When orthorhombic MnNi4Al (#63) is calculated with r²SCAN, the max. atomic moment is 3.48 μ_B, the magnetic polarization J is 0.87 T, the absolute DOS spin polarization at E_F is 16 % and the energy advantage of parallel spin alignment over the best alternative arrangement is 107 meV per magnetic atom.
When rhombohedral Ba3Tm4O9 (#146) is calculated with HSE06 (remark: 4f levels left out), the calculated band gap is 5.19 eV.
We ran HSE06 on hexagonal TlCl3 (thallium(III) chloride) (#176) and found that its calculated band gap is 2.90 eV.
When Ba2Bi2O2S3 (C2/m) is calculated with r2SCAN+rVV10, the crystallographic density D_x is 6.20 g/cc, the formation energy with respect to competing phases is -2 meV/atom and the E_coh is 4.48 eV atom⁻¹.
We ran r2SCAN+D4 on tetragonal LaTeBr (#129) and found that its E_form is -2.05 eV atom⁻¹.
We ran PBE on cubic DyPt4In (#216) and found that its E_form is -0.80 eV atom⁻¹.
When U5Ge3 (P63/mcm) is calculated with PBE, the magnetization M is 0.49 μB per atom.
We ran r2SCAN+U on monoclinic CsCrBr3 (cesium chromium tribromide) (#15) and found that its incompressibility is 14 GPa.